First-principles data

Task: estimate the HSE06 result for LaYBi2 (R-3m).
Answer: calculated E_g (with SOC) 0.00 eV

Q: What does HSE06 give for ZrHf7O16 (I-4m2)?
A: The calculated E_g (with SOC) is 6.23 eV.

Q: What does r2SCAN+U give for V2SrSbO8 (C2/m)?
A: The calculated E_g (with SOC) is 0.00 eV.

Q: What does r2SCAN give for W14VNb (Cmmm)?
A: The calculated E_g (with SOC) is 0.00 eV.

Q: What does HSE06 give for PtNbTe5 (Cmcm)?
A: The calculated E_g (with SOC) is 0.00 eV.

Task: estimate the HSE06 result for NbSbSe4 (C2/m).
Answer: calculated E_g (with SOC) 0.00 eV

Q: What does HSE06 give for Ti2Te3S (Pm)?
A: The calculated E_g (with SOC) is 0.00 eV.

Task: estimate the r2SCAN+rVV10 result for Sn3Pb2Se6 (C2/m).
Answer: calculated E_g (with SOC) 0.00 eV

Q: What does r2SCAN give for Ca8Pt2In (C2/m)?
A: The calculated E_g (with SOC) is 0.00 eV.

Q: What does r2SCAN give for Sn3Zn4Sr2Ge (P-4m2)?
A: The calculated E_g (with SOC) is 0.00 eV.

Task: estimate the r2SCAN+rVV10 result for Sr2RhPt3Bi4 (P-4m2).
Answer: calculated E_g (with SOC) 0.00 eV

Q: What does r2SCAN give for BiAu2Ca8 (C2/m)?
A: The calculated E_g (with SOC) is 0.00 eV.

Q: What does r2SCAN give for AuCo4Sc (F-43m)?
A: The calculated E_g (with SOC) is 0.00 eV.

Q: What does HSE06 give for Ni2Te3Se (C2/m)?
A: The calculated E_g (with SOC) is 0.00 eV.

Q: What does HSE06 give for Ag2SrSiTe4 (I222)?
A: The calculated E_g (with SOC) is 0.14 eV.

Q: What does r2SCAN give for Au2Y7Se2 (Imm2)?
A: The calculated E_g (with SOC) is 0.00 eV.

Q: What does r2SCAN give for Cu6SnSi (Pmm2)?
A: The calculated E_g (with SOC) is 0.00 eV.

Task: estimate the r2SCAN+rVV10 result for KCmGeSe4 (P21).
Answer: calculated E_g (with SOC) 1.89 eV

Q: What does r2SCAN give for HfTi2Ni3PdAs4 (Pm)?
A: The calculated E_g (with SOC) is 0.00 eV.

Q: What does r2SCAN give for Ta3HfC2As2 (P3m1)?
A: The calculated E_g (with SOC) is 0.00 eV.

Q: What does r2SCAN give for AlHf4C2Te (P-6m2)?
A: The calculated E_g (with SOC) is 0.00 eV.

Q: What does HSE06 give for HfSrAs2 (R3m)?
A: The calculated E_g (with SOC) is 0.00 eV.

Task: estimate the r2SCAN result for Ti5Sb3Se (P63/mcm).
Answer: calculated E_g (with SOC) 0.00 eV

Q: What does r2SCAN give for ScIr2O6 (P-31m)?
A: The calculated E_g (with SOC) is 0.00 eV.